DFT results

[rev-vdW-DF2 on r2SCAN+rVV10 geometries] single Zr atom on freestanding monolayer h-BN with a single B vacancy whose 3 rim atoms are exchanged for O (remark: not checked against measurements; the highest hop lies on one face, not in the crossing; assumes that the spin changes freely): barrier to pass through the sheet from its deepest site = 1.75 eV
[PBEsol on r2SCAN+rVV10 geometries] a free-standing (11-20) film of 6 cation layers cut from α (corundum, R-3c) Ga2O3, indexed on a 5.0 × 5.0 × 13.4 Å cell, with 2 H2O taken up on each face per 39 Å² cell (remark: not checked against measurements): energy relative to the bulk β (C2/m) phase and free H2O at 0 K = 66.9 meV per cation, energy of the crystal that it was cut from relative to the bulk β (C2/m) phase = 24.7 meV per cation